Simulation summary

formula & case & method & remark & log10 of the W(110)/HfO2 uptake rate ratio at 150 °C & log10 of the W(110)/HfO2 uptake rate ratio at 250 °C & log10 of the W(110)/HfO2 uptake rate ratio at 350 °C \\
\hline
bare W(110) versus amorphous HfO2 with 6.7 OH per nm² & initial uptake of tetrakis(tert-butoxo)hafnium after the inhibitor butanal (100 Pa; a full layer wherever it stays), precursor at 10 Pa & transition-state theory on optB88-vdW//r2SCAN+rVV10 (no better than guessing on published processes) & r2SCAN+rVV10 missed its lab check on sticking probabilities; first steps on ideal surfaces, not a film's selectivity; one patch of a glass that a learned potential made; this approach missed its lab check on selectivity; uptake on HfO2 is rough; uptake on W(110) may be too high & -29.6 & -26.1 & -23.7 \\